Calculated properties

When the Σ13 (510)[001] symmetric tilt grain boundary in bcc Nb is calculated with r2SCAN + Landauer transport (remark: this method missed its lab check), the ASR (area-specific resistance) is 0.443 fΩ m², the average electron reflection coefficient is 46.1 % and the Landauer conductance divided by cross-sectional area is 1.041 ×10¹⁵ S/m².
We ran PBEsol+SOC + Landauer transport on the fcc Ir(111) / 7 atomic planes of bcc W(110) / fcc Ir(111) junction (listed from the bottom up, matched at 15:14:15 surface cells, strained by up to 1.8%, each crystal's close-packed rows turned from the last one's by 11° then 11°, the two leads twinned) (remark: the same calculation in r2SCAN missed its lab check on sharp joins of pure metals; an idealized interface) and found that its ASR (area-specific resistance) is 2.67 fΩ m², its average electron reflection coefficient is 82.7 % and its Landauer conductance divided by cross-sectional area is 0.3099 ×10¹⁵ S/m².
We ran LAK + Landauer transport on the Al-terminated θ-CuAl2(110) / about 5 Å of melt-quenched TiN / Al-terminated θ-CuAl2(110) junction (the lowest in energy of 3 small samples, listed from the bottom up, close-packed rows parallel) (remark: the same calculation in r2SCAN missed its lab check on sharp joins of pure metals; a learned potential made the glass; the film has reacted with the leads; may not be converged) and found that its ASR (area-specific resistance) is 3.87 fΩ m², its average electron reflection coefficient is 77.2 % and its Landauer conductance divided by cross-sectional area is 0.1996 ×10¹⁵ S/m².
When the Σ9 (114)[1-10] symmetric tilt grain boundary in CsCl-type IrAl is calculated with LAK + Landauer transport (remark: the same calculation in r2SCAN missed its lab check on pure metals' clean boundaries), the ASR (area-specific resistance) is 9.47 fΩ m², the average electron reflection coefficient is 72.9 % and the Landauer conductance divided by cross-sectional area is 0.07695 ×10¹⁵ S/m².
We ran LAK + Landauer transport on the Ta-terminated rock-salt TaN(111)/fcc Rh(111) interface (bottom-to-top order, 3:4 surface-cell match, maximum strain 0.1%, 30° twist between close-packed rows of successive crystals) (remark: the same calculation in r2SCAN missed its lab check on sharp joins of pure metals; an idealized interface) and found that its ASR (area-specific resistance) is 1.05 fΩ m², its mean electron reflection coefficient for incidence from the bottom TaN layer is 62.3 %, its electron reflection coefficient R (mean), top Rh side incidence is 71.4 % and its Landauer conductance divided by cross-sectional area is 0.6338 ×10¹⁵ S/m².
We ran PBEsol + Landauer transport on the Σ79 (11 1 6)[11-2] symmetric tilt grain boundary in bcc Mo (remark: the same calculation in r2SCAN missed its lab check) and found that its ASR (area-specific resistance) is 0.825 fΩ m², its average electron reflection coefficient is 50.6 % and its Landauer conductance divided by cross-sectional area is 0.6136 ×10¹⁵ S/m².
We ran LAK + Landauer transport on the bcc Mo(110) metal-to-metal contact with an interfacial layer of melt-quenched MoO$_2$, ca. 4 Å thick (lowest-energy of 3 small samples, layers listed bottom to top, close-packed rows parallel) (remark: the same calculation in r2SCAN missed its lab check on sharp joins of pure metals; a learned potential made the glass; the film has reacted with the leads) and found that its ASR (area-specific resistance) is 4.14 fΩ m², its average electron reflection coefficient is 82.2 % and its Landauer conductance divided by cross-sectional area is 0.1988 ×10¹⁵ S/m².
When the hcp Ru(0001) / about 10 Å of melt-quenched Ti3SiN4 / hcp Ru(0001) junction (mean of 3 small samples, listed from the bottom up, close-packed rows parallel) is calculated with r2SCAN + Landauer transport (remark: this method missed its lab check on sharp joins of pure metals; a learned potential made the glass), the ASR (area-specific resistance) is 6.55 fΩ m².
We ran r2SCAN + Landauer transport on the bcc Mo(110) / 4 atomic planes of fcc Al(111) / bcc Mo(110) junction (listed from the bottom up, strained by up to 2.8%, close-packed rows parallel) (remark: this method missed its lab check on sharp joins of pure metals; an idealized interface; a layer is distorted or partly rebuilt) and found that its ASR (area-specific resistance) is 1.34 fΩ m², its average electron reflection coefficient is 60.8 % and its Landauer conductance divided by cross-sectional area is 0.4524 ×10¹⁵ S/m².
We ran r2SCAN + Landauer transport on the bcc Mo(110) / C54 TiSi2(001) junction (order: bottom to top, matched surface cells: 11:4, maximum strain: 2%, rotation of close-packed rows from the preceding crystal's: 12°, axis convention: a < b < c) (remark: this method missed its lab check on sharp joins of pure metals; an idealized interface) and found that its ASR (area-specific resistance) is 1.77 fΩ m², its average reflection probability R for electrons incident from the lower Mo side is 72.4 %, its mean backscattering probability for electrons from the upper TiSi$_2$ is 40.1 % and its Landauer conductance divided by cross-sectional area is 0.3186 ×10¹⁵ S/m².
We ran LAK + Landauer transport on the Au-rich antiphase boundary on (1 1 1) with displacement vector 1/2[1 0 0] in fluorite AuAl2 (remark: the same calculation in r2SCAN missed its lab check on pure metals' clean boundaries) and found that its ASR (area-specific resistance) is 0.994 fΩ m², its average electron reflection coefficient is 42.9 % and its Landauer conductance divided by cross-sectional area is 0.4312 ×10¹⁵ S/m².
We ran PBEsol + Landauer transport on the Σ77 (645)[11-2] symmetric tilt grain boundary in fcc Cu (remark: the same calculation in r2SCAN missed its lab check) and found that its ASR (area-specific resistance) is 0.196 fΩ m², its average electron reflection coefficient is 17.9 % and its Landauer conductance divided by cross-sectional area is 0.9173 ×10¹⁵ S/m².
When the fcc Ir(111) / L10 TiAl(101) junction (bottom → top, 4:2 surface cells, ε$_{max}$ = 2.5%, close-packed rows ∥) is calculated with PBEsol + Landauer transport (remark: the same calculation in r2SCAN missed its lab check on sharp joins of pure metals; an idealized interface; its magnetic state is unsure), the ASR (area-specific resistance) is 1.12 fΩ m², the average reflection probability R for electrons incident from the lower Ir side is 72.5 %, the mean backscattering probability for electrons from the upper TiAl is 42.0 % and the Landauer conductance divided by cross-sectional area is 0.5093 ×10¹⁵ S/m².
When the Σ19 (532)[-111] symmetric tilt grain boundary in CsCl-type RhAl is calculated with LAK + Landauer transport (remark: the same calculation in r2SCAN missed its lab check on pure metals' clean boundaries), the ASR (area-specific resistance) is 3.56 fΩ m², the average electron reflection coefficient is 59.5 % and the Landauer conductance divided by cross-sectional area is 0.1669 ×10¹⁵ S/m².
We ran r2SCAN + Landauer transport on the (121) twin boundary in C54 TiSi2 (with a the shortest axis and c the longest) (remark: this method missed its lab check on pure metals' clean boundaries) and found that its ASR (area-specific resistance) is 2.12 fΩ m², its average electron reflection coefficient is 57.3 % and its Landauer conductance divided by cross-sectional area is 0.2702 ×10¹⁵ S/m².
We ran r2SCAN + Landauer transport on the Σ3 (55-1)/(117)[1-10] asymmetric tilt grain boundary in rock-salt TiN (remark: this method missed its lab check on pure metals' clean boundaries; a lower structure may exist; may not be converged) and found that its ASR (area-specific resistance) is 1.61 fΩ m², its mean electron reflection probability for incidence from the (55$\bar{1}$) grain is 67.7 %, its mean electron reflection probability for incidence from the (117) grain is 64.6 % and its Landauer conductance divided by cross-sectional area is 0.4101 ×10¹⁵ S/m².